r2SCAN on HSE06 geometries run on wurtzite AlN (P63mc), Mg on Al's site next to Zr on Al's site, charge +1, spin 1/2, about Cs symmetry, nucleus: Al with 4 N at 1.87 to 1.91 Å, 1.91 Å from the atom with the most spin, mean of 2 alike (remark: the isotropic part lacks core polarization) finished: ²⁷Al Fermi contact coupling A_iso = -23.0 MHz, ²⁷Al dipolar hyperfine coupling b (A∥ = a_iso + 2b) = 0.70 MHz